Simulation summary

[r²SCAN] Ir2O6Pt (Pnma, No. 62): V/N = 10.9 Å^3/atom
[r2SCAN+rVV10] S6Sb2Si3 (I-43m, No. 217): V/N = 24.1 Å^3/atom
[r²SCAN] ErFe4Ge2 (P42/mnm, No. 136), treated as non-magnetic: V/N = 13.5 Å^3/atom
[r²SCAN] Ca3Cu2Ru (Cmcm, No. 63): V/N = 23.8 Å^3/atom
[r²SCAN] O4RuW (Pnc2, No. 30): V/N = 10.5 Å^3/atom
[r2SCAN+rVV10] NbCrP3 (P4/nmm): V/N = 14.7 Å^3/atom
[r²SCAN] Al20Fe10Mo3Si6 (I4/mmm, No. 139): V/N = 13.0 Å^3/atom
[r2SCAN+U+rVV10] Cl6FeW (Pmma, No. 51): V/N = 24.6 Å^3/atom
[r2SCAN+U] Mg2MnO4V (R-3m, No. 166): V/N = 9.9 Å^3/atom
[r2SCAN+rVV10] AlBr6Dy (P312, No. 149): V/N = 30.8 Å^3/atom
[r²SCAN] Li2LaV2O6 (P4/mmm): V/N = 10.6 Å^3/atom
[r²SCAN] BaCoGaN2 (P-1, No. 2): V/N = 17.5 Å^3/atom